Simulation summary

BaBi$_{2}$O$_{4}$ (No. 12)
functional: r²SCAN+D3(BJ)
a-axis lattice constant: 19.65 Å
unit-cell edge length b: 4.428 Å
lattice constant c: 6.152 Å
density: 7.688 g cm⁻³
mean distance to the closest neighbouring atom: 2.147 Å
conventional unit-cell parameter β: 92.05 °

Pt3PdTe8 (C2/m), neutral Pd-on-Te antisite (site 3 of 3), 36-atom cell, from the pure elements
functional: optB88-vdW
remark: doubtful: it includes the strain energy of another functional's geometry
E$_{f}$: 0.84 eV

Mn3Al2B2 (Cmmm), (100) surface, 7.1 Å film
functional: GGA-PBEsol
mean distance to the closest neighbouring atom: 2.113 Å
separation of the film's two opposite outermost atomic planes: 5.936 Å
shortest nearest-neighbor distance: 1.733 Å

anticotunnite lithium sulfide(010), 5.6-Å-thick slab
functional: GGA-PBEsol
calculated direct band gap: 3.043 eV